## SiOCH, modeled as methylated amorphous SiO₂ with 2.8 Si-CH₃ and 1.4 OH per nm², tricarbonyl(trimethylenemethane)ruthenium adsorbed on a full inhibitor layer of (3-aminopropyl)triethoxysilane (bound by APTES + H* → SiC7H18NO2* + C2H6O; 0.7 per nm²), lateral cell area: 1.45 nm²
HSE06-D3(BJ)//r2SCAN+rVV10 results
remark: not checked against measurements; one patch of a glass that a learned potential made; the slab may have a lower form
molecular E_ads, negative for exothermic adsorption: -0.73 eV

## bare Cu(111), HfCl4 adsorbed on a full inhibitor layer of isopropanol (bound by iPrOH → C3H7O* + ½ H2; 3.4 per nm²), 1.48 nm² cell
rev-vdW-DF2//r2SCAN+rVV10 results
remark: not checked against measurements; the adsorbed precursor has a lower state, perhaps behind a barrier
molecular E_ads, negative for exothermic adsorption: -0.36 eV

## bare Mo(110), MoO2Cl2 adsorbed on a full inhibitor layer of tris(dimethylamino)(methyl)silane (bound by SiMe(NMe2)3 → SiC5H15N2* + C2H6N*; 1.3 per nm²), less one molecule per cell,, 1.54 nm² cell
r2SCAN+rVV10 results
remark: not checked against measurements
molecular E_ads, negative for exothermic adsorption: -5.32 eV

## a-HfO₂ (6.7 OH/nm²), tris(methylcyclopentadienyl)yttrium adsorbed on a full inhibitor layer of butanethiol (bound by BuSH + OH* → C4H9S* + H2O; 3.3 per nm²), less one molecule per cell,, lateral cell area: 1.19 nm²
r2SCAN+rVV10 results
remark: not checked against measurements; one patch of a glass that a learned potential made
molecular E_ads, negative for exothermic adsorption: -1.41 eV

## Si(100)-(2×1), with one H on each dimer atom, carrying the product of Si-H* + Ru(dmpd)2 → Si-Ru(dmpd)* + Hdmpd (with further changes of bonds), H2 adsorbed, lateral cell area: 1.18 nm²
rev-vdW-DF2//r2SCAN+rVV10 results
remark: not checked against measurements; includes a rearrangement of the surface; the precursor's own reaction is doubtful
molecular E_ads, negative for exothermic adsorption: -0.07 eV

## Si₀.₅Ge₀.₅(100) carrying OH on the Si and H on the Ge of each dimer, alternately on either side of the row, bis(ethylcyclopentadienyl)ruthenium adsorbed on a full inhibitor layer of (dimethylamino)trimethylsilane (bound by SiMe3(NMe2) + H* → SiC3H9* + C2H7N; 3.3 per nm²), less one molecule per cell,, lateral cell area: 1.22 nm²
HSE06-D3(BJ)//r2SCAN+rVV10 results
remark: not checked against measurements; one random arrangement of the alloy
molecular E_ads, negative for exothermic adsorption: -0.99 eV

## (0001)-oriented Ru with a (2×2) superstructure of hcp-bound O (one O per four surface Ru atoms), HfCl4 adsorbed on a full inhibitor layer of aniline (bound by aniline → C6H6N* + ½ H2; 4.0 per nm²), less one molecule per cell,, lateral cell area: 1.76 nm²
rev-vdW-DF2//r2SCAN+rVV10 results
remark: not checked against measurements
molecular E_ads, negative for exothermic adsorption: -1.77 eV

## bare tungsten(110), MoOF4 adsorbed on a full inhibitor layer of aniline (bound by aniline → C6H6N* + ½ H2; 2.7 per nm²), less one molecule per cell,, lateral cell area: 1.48 nm²
r2SCAN+rVV10 results
remark: not checked against measurements
molecular E_ads, negative for exothermic adsorption: -4.45 eV

## bare TiN(100), tricarbonyl(cycloheptatriene)molybdenum adsorbed on a full inhibitor layer of trimethoxy(propyl)silane (bound by Si(nPr)(OMe)3 → SiC5H13O2* + CH3O*; 1.7 per nm²), less one molecule per cell,, 1.78 nm² cell
r2SCAN+rVV10 results
remark: not checked against measurements
molecular E_ads, negative for exothermic adsorption: -2.01 eV

## amorphous MoO3 with 4.1 OH per nm² (a model of molybdenum's native oxide), MoCl5 adsorbed on a full inhibitor layer of butylphosphonic acid (bound by BuPO3H2 + OH* → PC4H10O3* + H2O; 3.4 per nm²), 1.46 nm² cell
r2SCAN+rVV10 results
remark: not checked against measurements; includes a rearrangement of the surface; one patch of a glass that a learned potential made
molecular E_ads, negative for exothermic adsorption: -1.18 eV

## a-Al₂O₃ (7.2 OH/nm²), trimethylindium adsorbed on a full inhibitor layer of aniline (bound by aniline + OH* → C6H6N* + H2O; 4.5 per nm²), lateral cell area: 1.11 nm²
rev-vdW-DF2//r2SCAN+rVV10 results
remark: not checked against measurements; one patch of a glass that a learned potential made; the slab has a lower form
molecular E_ads, negative for exothermic adsorption: -0.40 eV

## amorphous Si3N4 with 4.3 NH2 and 4.3 NH per nm², bis(1-dimethylamino-2-propoxo)copper adsorbed, 2.33 nm² cell
ωB97M-V//r2SCAN+rVV10 results
remark: not checked against measurements; one patch of a glass that a learned potential made; the slab has a lower form
molecular E_ads, negative for exothermic adsorption: -1.44 eV

## bare NiAl(110), tetrakis(ethylmethylamido)hafnium adsorbed, 0.92 nm² cell
rev-vdW-DF2//r2SCAN+rVV10 results
remark: not checked against measurements; crowded by its periodic images
molecular E_ads, negative for exothermic adsorption: -1.97 eV

## bare Co(0001), MoCl5 adsorbed on a full inhibitor layer of butanal (bound by butanal → C4H7O* + ½ H2; 6.1 per nm²), less one molecule per cell,, 1.47 nm² cell
optB88-vdW//r2SCAN+rVV10 results
remark: not checked against measurements; it binds more strongly between the inhibitors; the adsorbed precursor is ionized, so this holds only at about one per cell; the inhibitors move aside, over an unknown barrier; the reference layer relaxed to a lower form
molecular E_ads, negative for exothermic adsorption: -1.38 eV